When BiInSb2Te6 [C2] (Imm2-ordered, unlike-pair fraction 42%) is calculated with LDA (remark: doubtful: it includes the strain energy of another functional's geometry), the relative energy taking the Imm2 atomic ordering with 67% unlike-species pairs as zero is -2.736 meV atom⁻¹.
When Fe5Ni4Si3 [Imm2] (Imm2-ordered, unlike-pair fraction 50%) is calculated with HSE06 (remark: doubtful: it includes the strain energy of another functional's geometry), the relative energy taking the Imm2 atomic ordering with 67% unlike-species pairs as zero is 122.4 meV atom⁻¹.